elementary step CH<sub>3</sub>CH(CH<sub>3</sub>)OH* → CH<sub>3</sub>CH(CH<sub>3</sub>)O* + H* on the Ir(111) surface precovered by 2.5 Me-amd nm⁻², 1.61 nm² cell, Me-amd: N,N'-dimethylacetamidinate / harmonic transition-state theory on optB88-vdW//rev-vdW-DF2 (remark: the same calculation in rev-vdW-DF2 missed its lab check on clean surfaces' barriers; any barrier to entering the layer is left out; may be too fast, as any rise to the separated fragments isn't counted) / log10 of the reaction probability per collision from the gas (300 °C, if the layer doesn't block it) -1.9
reaction CO2* → CO* + O* on Ru/Si-terminated CsCl-type RuSi(110) precovered with 6.2 CO per nm², 0.97 nm² surface supercell / harmonic transition-state theory on r2SCAN+rVV10//rev-vdW-DF2 (remark: the same calculation in rev-vdW-DF2 missed its lab check on clean surfaces' barriers; any barrier to entering the layer is left out) / log10 of the reaction probability per collision from the gas (300 °C, if the layer doesn't block it) -1.5